amorphous HfO2 film surface with an areal OH density of 6.7/nm², tetrakis(ethylmethylamido)hafnium adsorbed on a full inhibitor layer of butylphosphonic acid (bound by BuPO3H2 + OH* → PC4H10O3* + H2O; 3.3 per nm²), 1.19 nm² surface unit cell
functional: optB88-vdW//r2SCAN+rVV10
remark: not checked against measurements; one patch of a glass that a learned potential made
adsorption energy of the intact molecule, negative when bound: -1.11 eV

B2 adsorbed on Ru(10-15)
functional: r2SCAN+rVV10//rev-vdW-DF2
remark: the same calculation in rev-vdW-DF2 missed its lab check; some starts fell apart, so it may be short-lived
reaction energy of formation from gaseous BH3 and gaseous H2: -3.16 eV

the gas-phase dissociation ScH2 → ScH + H
functional: PBE0-D3(BJ)//ωB97X-D3(BJ)
remark: not checked against measurements; a ground state's spin is unsure
D_0: 2.73 eV

silicon, zirconium in an interstitial position, charge 0, spin 1, about C3v symmetry, nucleus: Si with 4 Si at 2.31 to 2.47 Å and 1 Zr at 2.53 Å, 2.53 Å from the atom with the most spin, mean of 3 alike
functional: DD-PBE0 on HSE06 geometries
remark: the ground state is unsure; not fully relaxed
spin density integrated over the atom's Voronoi cell: 0.052 electrons